Calculated properties

Q: What does HSE06 give for the (001) face of TaW$_2$Mo$_8$ (space group C2/m) (17.8 Å thick film)?
A: The average DOS within approximately ±0.2 eV of the Fermi level is 0.466 states/eV per atom.

Q: What does PBEsol give for Ti$_5$In (space group Cmmm)?
A: The bulk modulus is 116 GPa.

Q: What does rVV10 give for neutral interstitial sulfur in Ti$_3$InS$_6$ (space group P$\bar{3}$m1) (supercell size: 30 atoms) (remark: doubtful: the cells may differ in a second way, such as a distortion that only some of them made, so their differences needn't come from the stated change)?
A: The average DOS within approximately ±0.4 eV of the Fermi level is 0.406 states/eV per atom.

Task: estimate the PBEsol result for a nickel-for-platinum substitution (site 1 of 3) in Sr$_2$Pt$_4$Ga$_3$As (space group C222) (on 1 of 12 sublattice sites).
Answer: substitution energy E$_{sub}$ 1.07 eV

Q: What does HSE06 give for the (100) face of VMo$_4$ (space group C2/m) (6.3 Å thick film)?
A: The WF is 4.02 eV.

Task: estimate the HSE06 result for neutral antisite phosphorus on the aluminum sublattice (site 2 of 2) in InGa$_2$Al$_3$P$_6$ (space group P$\bar{4}$m2) (supercell size: 24 atoms, reference: pure elements) (remark: doubtful: it includes the strain energy of another functional's geometry).
Answer: formation energy 3.63 eV

Q: What does PBEsol give for CeGaO3 (space group Pnma, no. 62)?
A: The average DOS within approximately ±0.4 eV of the Fermi level is 1.296 states/eV per atom, the spin polarization ratio near the Fermi energy is 91.34 % and the maximum site-projected spin moment is 0.912 Bohr magnetons.

Task: estimate the vdW-DF result for the (100) face of Pt$_5$Ni$_4$ (space group C2/m) (8.0 Å thick film).
Answer: average DOS within approximately ±0.2 eV of the Fermi level 1.573 states/eV per atom, spin polarization ratio near the Fermi energy -57.67 % and maximum site-projected spin moment 0.896 Bohr magnetons